gas-phase reaction Si(CH3)3(N(CH3)2) + Si(NH2)(OSiH3)3 → Si(CH3)3(NHSi(OSiH3)3) + HN(CH3)2, second reactant: a molecular model of an amino group on oxide; surface modeled: silicon oxynitride | ωB97X-D3(BJ) | length of the reacting Si–N bond in the first reactant 1.74 angstrom | MBO(Si–N) for the reacting bond in the first reactant 1.07 | Hirshfeld partial charge on the Si atom of the first reactant 0.41 e | r(H-N) for the reacting bond of reactant 2 1.01 angstrom | BO_Mayer(H–N) of the reacting bond in reactant 2 0.93
β-Si₃N₄ in P6₃/m, complex formed by P substituting for Si and Mg substituting for Si, charge -1, atom: Mg with 4 N at 1.93 to 1.98 Å, part of the defect | r2SCAN ΔSCF (remark: such values missed their lab check, which had only other elements; the frozen core may make Mg's shifts 10 to 20% too large) | Mg 2p XPS chemical shift vs. Mg on the Si site (q = -2) 0.72 eV | initial-state contribution to the Mg 2p core-level shift relative to substitutional Mg on the Si site in charge state -2 0.72 eV | final-state contribution to the Mg 2p core-level shift relative to Mg on the Si site in charge state -2 0.00 eV